Simulation summary

| crystal | space group | system | method | remark | result |
|---|---|---|---|---|---|
| bare Cu(111) | - | O atom (bonded to C, and to Cu of the surface) of intact adsorbed EtCOOH, coverage 1.14 per nm² | r2SCAN on r2SCAN+rVV10 geometries | - | ground-state q_Bader(O) -1.22 e; atoms-in-molecules (AIM) charge on O with the core vacancy present and its charge counted -0.75 e; increase in the adsorbate's Bader electron population with the core hole (an overestimate of the charge transfer) 0.58 |
| Mo(NH)F₆ bound to the (001) face of β-Mo₂N terminated by both molybdenum and nitrogen | - | - | rev-vdW-DF2 | some starts fell apart, so it may be short-lived | Bader net charge Q_ads -1.83 e; ΔWF on adsorption, 1.08 nm² per adsorbate 1.79 eV; maximum harmonic vibrational wavenumber of the adsorbate 3322 1/cm |
| the Σ9 (114)[1-10] symmetric tilt grain boundary in rock-salt TiN | - | - | LAK + Landauer transport | the same calculation in r2SCAN missed its lab check on pure metals' clean boundaries | RA product 2.19 fΩ m²; average reflection probability R 72.5 %; Landauer G/A 0.3314 ×10¹⁵ S/m² |
| polar Pca2₁ phase of Hf₀.₅Zr₀.₅O₂ with 6.25 cat.% Ga and compensating vacancies on 1.56% of O sites | - | (111) thin film under 0% biaxial strain, one quasirandom Hf₁₅Zr₁₅Ga₂O₆₃ supercell | r2SCAN+rVV10 | - | effective coordination number of gallium 5.0; mean bond distance of Ga to its bonded neighbours 1.963 angstrom; effective coordination number of hafnium 6.7; mean bond distance of Hf to its bonded neighbours 2.127 angstrom; effective coordination number of zirconium 6.5; mean bond distance of Zr to its bonded neighbours 2.135 angstrom |
| WCl(ad) + H(ad) → W(ad) + HCl(ad) on W(110) | - | - | rev-vdW-DF2 | this method puts whole depositions too far uphill | reaction energy at infinite separation of the adsorbed species 2.34 eV |
| ligand exchange between Rh(CH₂CHCH₂)(CO)₂ and SiH₃N(CH₃)₂ to give Rh(N(CH₃)₂)(CO)₂ and SiH₃CH₂CHCH₂ in the gas phase | - | - | ωB97X-D3(BJ) | - | molar reaction entropy ΔrS at T = 298 K and p = 1 bar 19.4 J/(mol K); reaction zero-point energy change ΔE_ZPE -3.1 kJ mol⁻¹ |
| bimolecular gas-phase exchange SiCl(CH₃)₃ + Zn(C₂H₅)₂ → SiCl(CH₂CH₃)(CH₃)₂ + Zn(C₂H₅)(CH₃) | - | - | ωB97M-V on a saddle from the learned potential OrbMol-v2 | not checked against measurements; DFT didn't confirm this saddle | electronic energy of the singlet transition state relative to the separated reactants 161.7 kJ mol⁻¹ |
| amorphous Si₃N₄ (4.3 NH₂/nm², 4.3 NH/nm²) after the reaction Mo(cht)(CO)₃ → Mo(cht)(CO)₂* + CO | - | reaction Mo(cht)(CO)2* + H2 → MoH(cht)(CO)2* + H* (with that H on an atom that held the fragment), 10 Pa gas pressure, 1.16 nm² cell | transition-state theory on HSE06-D3(BJ)//r2SCAN+rVV10 | not checked against measurements; a lower path may exist; its edge-sharing tetrahedra may be unusually reactive; one patch of a glass that a learned potential made; other bonds change too; the adsorbed and transition states count from slightly different forms of the surface; the product can fall back, so it assumes a further step that takes 1 s; the reference surface relaxed to a lower form; the slab has a lower form; with estimated vibrations | log10(r_net / s⁻¹) per site at 150 °C, competing reactions neglected -17.9; log10(r_net / s⁻¹) per site at 250 °C, competing reactions neglected -16.6; log10(r_net / s⁻¹) per site at 350 °C, competing reactions neglected -15.7; log10(r_net / s⁻¹) per site at 450 °C, competing reactions neglected -15.0 |
| diamond cubic silicon | Fd3̄m | interstitial rhodium, net magnetization 2 μB (q = +1), 1 μB (q = 0) | HSE06 | such values missed their lab check | PL band width W(0 K) for electron capture by the +1 state 0.03 eV |
| gas-phase Ru(O)H₂ fragmenting into RuH₂ and atomic oxygen | - | - | r2SCAN-D4//ωB97X-D3(BJ) | not checked against measurements | bond dissociation energy (BDE) at 0 K 5.50 eV |
| α-cristobalite SiO₂(101) at a single-silanol coverage of 4.9 groups/nm² | - | etch step (*O)3Si(OH) + H2O(g) + NH3(g) → (*O)2Si(OH)2 + *OH + NH3(g) (H2O breaking the Si-O back bond, with NH3 as the proton's relay), cell area 1.63 nm² | r2SCAN+rVV10 | - | zero-point vibrational energy (ZPVE) correction to the barrier height from the adsorbed state -0.02 eV; ΔE_ZPE of the transition state vs. separated reactants 0.17 eV; ΔZPE for co-adsorption of both molecules prior to reaction 0.18 eV; ZPE correction to the reaction energy (separated reactants → separated products) 0.12 eV |
| the gas-phase dissociative ionization e⁻ + BMe2(iPr) → BMe2⁺ + iPr + 2 e⁻ | - | - | CCSD(T)//ωB97X-D3(BJ) | not checked against measurements | 0 K thermochemical threshold energy 10.18 eV |
| cubic Sc2O3 | Ia-3 | H on O's site | HSE06 | - | dNN(H–Sc) at q = +1 2.17 angstrom; displacement of H from the lattice site in charge state +1 0.03 angstrom; dNN(H–Sc) at q = 0 2.07 angstrom; displacement of H from the lattice site in charge state 0 0.14 angstrom; dNN(H–Sc) at q = -1 2.01 angstrom; displacement of H from the lattice site in charge state -1 0.41 angstrom |
| BH3 adsorbed on Ir(111) | - | - | r2SCAN+rVV10//rev-vdW-DF2 | the same calculation in rev-vdW-DF2 missed its lab check | chemisorption or physisorption energy (negative if bound) -3.21 eV |
| a-InGaZnO₄ (cooling rate 270 K/ps) | - | O atom (bonded to 1 Ga and 2 Zn; to 1 In, 1 Ga and 2 Zn without the defect; 2.08 Å from the defect) at interstitial H (charge -1; as a hydroxyl; nearest metals Zn at 2.5 Å, Ga at 2.8 Å, In at 2.9 Å, Zn at 3.0 Å and Ga at 3.1 Å) | r2SCAN | not checked against measurements; a learned potential made the glass; metals trap two of the electrons, and in HSE06 such forms are almost never as stable as charge +1; includes a lasting rearrangement of the glass; without the cell's charged background, about 0.2 eV higher per unit of positive charge; with the core hole its sign may differ | initial-state O 1s core-level shift (CLS) from the mean O binding energy in the defect-free film -0.22 eV; initial-state O 1s core-level shift (CLS) from the same atom's binding energy in the pristine structure -0.56 eV |
| m-hafnia | - | silicon substitutional on hafnium adjacent to interstitial copper, most stable geometry for each charge state | HSE06 | the supercell may bias an open shell's anisotropy; not checked against measurements | (+2/+1) charge transition level above the VBM at -1.5% hydrostatic volume change 2.560 eV; (+2/+1) charge transition level above the VBM at +1.5% hydrostatic volume change 2.611 eV; (+2/+1) charge transition level above the VBM at -2% biaxial strain in the (001) plane 2.584 eV; (+2/+1) charge transition level above the VBM at +2% biaxial strain in the (001) plane 2.648 eV; (+2/+1) charge transition level above the VBM at -1% strain under uniaxial stress along [100] 2.582 eV; (+2/+1) charge transition level above the VBM at +1% strain under uniaxial stress along [100] 2.582 eV |
| Al(CH₃CH(CH₂)CH₃)3Cl(ad) → Al(CH₃CH(CH₂)CH₃)3(ad) + Cl(ad) on Al₃Ti(110) (Al-terminated) | - | - | RPBE//rev-vdW-DF2 | only an estimate, as no saddle converged | forward activation barrier from the adsorbed reactant 0.36 eV |
| the gas-phase reaction BMe2(NiPr2) → BHMe2 + iPrN=CMe2 | - | - | transition-state theory on ωB97M(2)//PBE0-D3(BJ) | not checked against measurements | log10 of the high-pressure-limit rate constant in s⁻¹ at 200 °C -9.6; log10 of the high-pressure-limit rate constant in s⁻¹ at 300 °C -5.5; log10 of the high-pressure-limit rate constant in s⁻¹ at 400 °C -2.7 |
| Sb adatom on free-standing monolayer 2H-MoS₂ | - | - | r2SCAN+rVV10 | not checked against measurements | binding energy of the free neutral atom to the sheet (positive if bound) 0.28 eV |
| gaseous InH2(hmds) | - | name: (bis(trimethylsilyl)amido)dihydridoindium | binary-encounter-Bethe (BEB) theory on Hartree-Fock orbitals with an ωB97M-V threshold | not checked against measurements | k_ion (Maxwellian electrons, kBT = 2 eV) 6.8e-16 m³/s; k_ion (Maxwellian electrons, kBT = 3 eV) 5.5e-15 m³/s; k_ion (Maxwellian electrons, kBT = 5 eV) 3.7e-14 m³/s; k_ion (Maxwellian electrons, kBT = 10 eV) 2e-13 m³/s |
| the gas-phase dissociative ionization e⁻ + Ir(hfac)(CO) → Ir(hfac) + CO⁺ + 2 e⁻ | - | hfac: hexafluoroacetylacetonato | ωB97M-V//ωB97X-D3(BJ) | not checked against measurements | 0 K thermochemical threshold energy 17.02 eV |
| gas-phase electron-impact dissociative ionization GeFI₃ + e⁻ → F⁺ + GeI₃ + 2e⁻ | - | - | r2SCAN-D4//ωB97X-D3(BJ) | not checked against measurements | 0 K thermochemical threshold energy 22.20 eV |
| amorphous SiBCN with 8% H (modelled as Si28B24N54C8H10) | - | reaction B-C + H2O → B-OH + H-C of one molecule with one B-C bond, at one 1.6 Å bond picked as typical, with the attacked B bonded to 2 N and 1 C, and the leaving C to 4 B at angles of 108°, 118° and 119° to the bond | PBE0-D3(BJ) on r2SCAN+rVV10 geometries | the same calculation in r2SCAN+rVV10 missed its lab check on reaction energies; the glass is a bond-switching model; this glass's gap and easiest reactions may be those of defects | energy change on reaction, starting from the free gas and the gas-free glass (negative when favoured) 0.30 eV |
| polar Pca2₁ phase of HfO₂ with 6.25 cat.% Sc and compensating vacancies on 1.56% of O sites | - | (111) thin film under -1% epitaxial strain, equal biaxial, one Hf₃₀Sc₂O₆₃ SQS supercell, single-domain, Cartesian 1 along the longest lattice vector of the polar cell, 3 along +P with fluorite as the zero of polarization | LDA | not checked against measurements | C11 436 GPa; C22 413 GPa; C33 407 GPa; C23 146 GPa; C13 146 GPa; C12 184 GPa |
| pseudomorphic Ir on V(110) | - | 2 monolayers | r2SCAN+rVV10 | the slab's magnetism may be an artefact | Φ 5.72 eV; shortest adlayer–V(substrate) interatomic distance, first adlayer 2.53 angstrom; average Bader charge of the first-layer atoms -0.42 e; magnitude of the topmost atomic layer's Hirshfeld magnetic moment per atom (spin only) 0.00 μB; d-band center of the top layer relative to the Fermi level -2.28 eV |
| reaction Zr(N(CH3)2)* → Zr(CH3NCH2)* + H* on Si-terminated ZrSi2(021) (axes c < a < b) | - | - | rev-vdW-DF2 | the barrier may be too low, as DFT didn't follow the whole path | breaking C-H bond distance at the TS 1.82 angstrom; magnitude of the imaginary frequency at the transition state in the rigid-slab approximation 205 1/cm; net Bader charge of the adsorbate at the transition state 0.82 e; ΔZPE‡ (forward) -0.16 eV |
| bare (0001) face of ruthenium | - | tricarbonyl(trimethylenemethane)ruthenium adsorbed on a full inhibitor layer of acetylacetone (enol) (bound by Hacac → C5H7O2* + ½ H2; 2.5 per nm²), 10 Pa gas pressure, 1.57 nm² cell | transition-state theory on r2SCAN+rVV10 | not checked against measurements; with estimated vibrations | log10 of the equilibrium site occupancy (fraction of sites) by the intact molecule at 250 °C, neglecting reactions -8.6 |
| gaseous AuMe3(PMe3) | - | name: trimethyl(trimethylphosphine)gold | ωB97M-V//ωB97X-D3(BJ) | - | energy of the optimised cation relative to the vertically ionised molecule -0.51 eV |
| a-AlN | - | reaction Al-N + HBr → Al-Br + H-N of one molecule with one Al-N bond, at one 1.84 Å bond selected for low transition-state and product energies, attacked Al coordinated by 4 N, leaving N by 3 Al, Al–N–Al angles of 104° and 120° to the breaking bond | r2SCAN+rVV10 | a learned potential made the glass; other bonds change too; the molecule falls apart with no barrier; the attacked bond doesn't fully break | ZPE correction to the reaction energy (from the gas-phase molecule and pristine glass) 0.18 eV |
| cubic zinc telluride | - | interstitial magnesium | HSE06 | the guest may have taken a host atom's site | dNN(Mg–Zn) at q = 0 2.68 angstrom |
| gaseous ClO2 | - | name: chlorine dioxide | ωB97M-V//ωB97X-D3(BJ) | not checked against measurements; unsure, as CCSD(T) disagrees | first vertical ionization energy 10.80 eV |
| α-gallium nitride | - | silicon substitutional on gallium, most stable geometry for each charge state | HSE06 | not checked against measurements | change in charged-state formation energy at EF = VBM, q = +1, hydrostatic ΔV/V = -1.5% -98 meV; change in charged-state formation energy at EF = VBM, q = +1, hydrostatic ΔV/V = +1.5% 95 meV; change in defect formation energy at -2% biaxial strain in the (001) plane for charge state +1, with the Fermi level at the VBM -135 meV; change in defect formation energy at +2% biaxial strain in the (001) plane for charge state +1, with the Fermi level at the VBM 269 meV; change in defect formation energy at -1% strain under uniaxial stress along [100], charge state +1, Fermi level at the VBM 15 meV; change in defect formation energy at +1% strain under uniaxial stress along [100], charge state +1, Fermi level at the VBM 59 meV |